DFT results

The vacancy-Sn pair (Va_O–Sn_Hf) in monoclinic hafnium oxide (on the O site with 3 Hf neighbours at a mean 2.08 Å, net spin 0 μB at charge 0 and 1 μB at charge -1) was studied in r2SCAN (remark: such values missed their lab check), where its Franck–Condon relaxation energy in charge state 0 after a vertical transition from charge state -1 equals 0.88 eV, its Huang–Rhys S of the final charge state 0 after a vertical transition at the geometry of charge state -1 equals 27, its effective phonon energy ħΩ in charge state 0, along the 0/-1 configuration coordinate equals 26 meV and its effective phonon energy ħΩ in charge state -1, along the 0/-1 configuration coordinate equals 24 meV. Within r2SCAN, the Au interstitial in beta-silicon nitride (net spin 1 μB at charge 0 and 0 μB at charge -1) (remark: such values missed their lab check) is found to have a Franck–Condon relaxation energy in charge state 0 after a vertical transition from charge state -1 of 0.81 eV, a Huang–Rhys S of the final charge state 0 after a vertical transition at the geometry of charge state -1 of 12, an effective phonon energy ħΩ in charge state 0, along the 0/-1 configuration coordinate of 56 meV, a Franck–Condon relaxation energy in charge state -1 after a vertical transition from charge state 0 of 0.84 eV, a Huang–Rhys S of the final charge state -1 after a vertical transition at the geometry of charge state 0 of 13 and an effective phonon energy ħΩ in charge state -1, along the 0/-1 configuration coordinate of 58 meV. The vacancy-P pair (Va_O–P_Si) in low quartz (silica) (net spin 0 μB at charge +1 and 1 μB at charge 0, in a metastable form at charge 0) was studied in HSE06 (remark: from an extrapolated curve; such values missed their lab check), where its Franck–Condon relaxation energy in charge state 0 after a vertical transition from charge state +1 equals 2.32 eV and its Huang–Rhys S of the final charge state 0 after a vertical transition at the geometry of charge state +1 equals 85. The vacancy-P pair (Va_Si–P_C) in 4H-silicon carbide (on the hexagonal site of Si and the quasi-cubic site of C, net spin 1 μB at charge 0 and 0 μB at charge -1) was studied in r2SCAN (remark: the same atoms are lower as another defect; the spin is unsure; it has rearranged away from the named sites; such values missed their lab check), where its Franck–Condon relaxation energy in charge state 0 after a vertical transition from charge state -1 equals 1.66 eV. Within HSE06, the Cd interstitial in silicon-I (net spin 0 μB at charge +2 and 1 μB at charge +1) (remark: one charge is never the lowest (negative U); such values missed their lab check) is found to have a Franck–Condon relaxation energy in charge state +2 after a vertical transition from charge state +1 of 0.01 eV, a Huang–Rhys S of the final charge state +2 after a vertical transition at the geometry of charge state +1 of 0.34, an effective phonon energy ħΩ in charge state +2, along the +2/+1 configuration coordinate of 32 meV, a Franck–Condon relaxation energy in charge state +1 after a vertical transition from charge state +2 of 0.01 eV, a Huang–Rhys S of the final charge state +1 after a vertical transition at the geometry of charge state +2 of 0.33 and an effective phonon energy ħΩ in charge state +1, along the +2/+1 configuration coordinate of 31 meV.